Ca2FeIr2 (space group Immm) by DFT-r2SCAN -> E_form -0.36 eV per atom
K3In3RhO8 (space group R-3m) by DFT-r2SCAN -> E_form -1.64 eV per atom
Zn2Br3Cl (space group Pmm2) by r²SCAN+rVV10 -> E_form -1.11 eV per atom
La2C2Te (space group C2/c) by DFT-r2SCAN -> E_form -0.99 eV per atom